crystal	symmetry	case	theory	m_e* [mₑ]
monoclinic Ca4Mg2As2BiSb	Cm	-	AK13	0.42
monoclinic ordered SnS1.5Se0.5	Cm	2D sheet, 1L	PBEsol+D3	0.35
hexagonal InAl2P2As	P63mc	-	LDA	0.31
monoclinic SnAt2	C2/m	-	r2SCAN+rVV10	0.20
tetragonal LiZnCdGaSe4	I-4	-	TASK	0.23
monoclinic ordered Na0.5Li0.5N3	P2/m	-	BLYP+D3	1.20
ScAl5N6	P31m	-	LDA	0.97
monoclinic Fr6H2Br3F	Cm	-	HSE06	0.43